First-principles data

We ran PET-OMAD-S (machine-learned potential) on Mg5Ta4 in I4/mmm and found that its cell volume per atom is 19.5 Å^3/atom.
We ran PBEsol on the (11-20) surface of In4PSb3 in R3m (4.5 Å film) and found that its surface formation energy is 0.37 J m⁻².
When the tetragonal Co2Cu5(110) surface in I4/mmm, tetragonal (8.8 Å thick layer) is calculated with vdW-DF-cx, the average DOS within approximately ±0.2 eV of the Fermi level is 0.706 states/eV per atom, the spin polarization near EF is -49.77 % and the largest single-site spin moment (m_max) is 1.799 μ_B.
When orthorhombic AsBiCa2Cd in Cmc21, orthorhombic is calculated with HSE06, the cell volume per atom is 28.9 Å^3/atom.
When tetragonal C2NiSc in P4/nmm, tetragonal is calculated with r2SCAN+rVV10, the heat of formation is -0.44 eV/atom.
When the rhombohedral calcium iridate(0001) surface in R-3, rhombohedral (19.4 Å thick layer) is calculated with PBEsol, the surface formation energy is 0.65 J m⁻².
We ran TPSS on a neutral missing O atom in cubic cadmium peroxide in Pa-3, cubic (Cd-rich case, periodic cell with 24 atoms) (remark: doubtful: it includes the strain energy of another functional's geometry) and found that its E_form is -0.53 eV.
When a neutral Mg vacancy in BaMgCu in P4/nmm (24-atom cell) is calculated with HSE06, the average DOS within approximately ±0.4 eV of the Fermi level is 0.611 states/eV per atom.
When tetragonal nickel monoboride in I41/amd, tetragonal is calculated with r2SCAN+rVV10, the average DOS within approximately ±0.2 eV of the Fermi level is 0.545 states/eV per atom.
We ran LDA on cubic CoMnRuV in F-43m, cubic (remark: doubtful: it includes the strain energy of another functional's geometry) and found that its heat of formation is 0.02 eV/atom.
When a Cu substitutional on Ti in geikielite (magnesium metatitanate) in R-3, rhombohedral (doped with 25% copper) is calculated with LDA+U, the calculated largest Eg near the Fermi energy is 2.043 eV and the calculated energy gap between occupied and unoccupied states is 0.000 eV. When undoped MgTiO3 (geikielite, R-3) is measured, the band gap is 3.7 eV.
When the (11-20) surface of CaAlAsO in P63mc (5.8 Å film) is calculated with HSE06, the calculated minimum direct energy gap is 2.416 eV.